Formula; Space group; System; Functional; Remark; Result
ScAl₃O₆; R-3; lattice fixed to that of GaAl₃O₆; MACE-MPA-0+D3(BJ) (machine-learned potential); -; elastic stiffness c44 90.67 GPa
Ti₄CN₃; C2/m; ε_biax = +2.25% in the (001) plane; DFT (r2SCAN); -; "electronic DOS in a window of about ±0.2 eV centered on the Fermi energy 0.373 states/eV per atom; energy relative to the unstrained structure 17.74 meV per atom; avg. in-plane stress (+ = tension) 12.81 GPa"
FeCo2; P-6m2; -; DFT-PBEsol; -; "unit-cell edge length a 2.443 angstrom; lattice constant c 12.02 angstrom; ρ 9.291 g/cc; mean nearest-neighbour (NN) spacing 2.439 angstrom; minimum first-shell coordination distance d_min of Co 2.435 angstrom; maximum first-shell Co–neighbour separation r_max 2.468 angstrom"
ScAlN2; P4/mmm; -; DFT-PBE; -; "Voigt–Reuss–Hill shear modulus 166.2 GPa; Hill Young's modulus EH 395.8 GPa; elastic stiffness c11 462.1 GPa; elastic stiffness c12 50.84 GPa; elastic stiffness c13 130.7 GPa"
Al2PAs; R3m; +1.5% biaxial strain in the (0001) plane; DFT-PBEsol; -; "unit-cell edge length a 4.001 angstrom; lattice constant c 19.16 angstrom; ρ 2.999 g/cc; mean nearest-neighbour (NN) spacing 2.405 angstrom; minimum first-shell coordination distance d_min of Al 2.373 angstrom; maximum first-shell Al–neighbour separation r_max 2.459 angstrom"
Heusler ZrCu₂Al; -; -; DFT-PBE; -; "electronic DOS in a window of about ±0.2 eV centered on the Fermi energy 0.325 states/eV per atom; mean Fermi velocity ⟨vF⟩ 6.980 10⁵ m/s; Voigt–Reuss–Hill shear modulus 46.63 GPa; Hill Young's modulus EH 124.7 GPa; elastic stiffness c11 167.8 GPa; elastic stiffness c12 108.0 GPa"
MnAl₂TiO₆; R3; lattice fixed to that of MnNi₂TiO₆; DFT-PBE; -; magnetic moment 0.50 μB/atom
CoPtCu; P3m1; -; PET-OMat-S (machine-learned potential); -; lowest ω_opt(Γ) (< 0 if imaginary) 88.43 cm-1
Li2Fe2PAs; P4mm; no spin; LAK; -; calculated VBM–CBM gap 0.00 eV
GaAlBN₃; P3m1; -; SevenNet-l3i5 (machine-learned potential); -; volume per atom 9.5 Å3/atom
ordered InAs₀.₂₅Sb₀.₇₅; P-43m; -; DFT-PBEsol; -; volume per atom 33.0 Å3/atom
YLuSi₂O₇; C2/m; -; DFT (r2SCAN); -; hole effective mass (harmonic mean over directions) 2.630 m0
ordered SnS₀.₅Se₁.₅; P3m1; lattice fixed to that of Pt₂SSe₃; HSEsol; doubtful: the step to a band edge, which was taken from another method's bands, may not hold here; calculated VBM–CBM gap 0.00 eV
NiSi2; I4/mcm; +2.4% biaxial strain in the (001) plane; rVV10; -; "electronic DOS in a window of about ±0.2 eV centered on the Fermi energy 0.386 states/eV per atom; energy relative to the unstrained structure 13.94 meV per atom"
Ge₂Sn; P-3m1; -; SCAN; -; calculated VBM–CBM gap 0.00 eV
SrCo₂ZrO₆; P4/mmm; -; DFT-PBEsol; -; volume per atom 10.0 Å3/atom